cubic PtIr$_3$Al$_4$ (No. 229)
functional: r2SCAN meta-GGA
formation enthalpy: -0.98 eV per atom

In3BAs2Sb2 (P3m1)
functional: DFT (PBEsol)
formation enthalpy: 0.27 eV per atom